First-principles data

r2SCAN+rVV10 run on bare Cu(111), surface Cu atom (bonded to H and 9 Cu; level with the adsorbate-free surface's top heavy atom; one of 2 alike) beside the adsorbed product of the step N2H4 → NHNH2* + H* (N2H4 dissociates at a bond to H), coverage 1.14 per nm² (remark: the product may have lower forms) finished: interatomic distance between bonded Cu and H atoms = 1.70 Å, lower end of the Cu–Cu bond-length range = 2.48 Å, Cu-Cu bond length (max) = 2.59 Å